First-principles data

With HSE06 on r2SCAN geometries, we obtain for an In atom (neighbours O at 2.09, 2.15, 2.17 and 2.19 Å; nearest metal Zn at 2.97 Å; 2.38 Å from the defect) at an O vacancy holding one H (charge 0; as H on metal; the missing O was bonded to 1 In, 1 Ga and 2 Zn; nearest metals Ga at 1.8 Å, Zn at 1.9 Å, Zn at 2.2 Å, In at 2.4 Å and Zn at 3.4 Å) in a-InGaZnO₄ (cooling rate 270 K/ps) (remark: a learned potential made the glass; it may ionize in a larger cell; this form is never the stable one in HSE06) a site-projected s spin magnetisation (PAW sphere) of 0.052 electrons, a p-orbital spin population in the atom's PAW sphere of 0.029 electrons and an on-site d spin population (PAW sphere) of 0.010 electrons.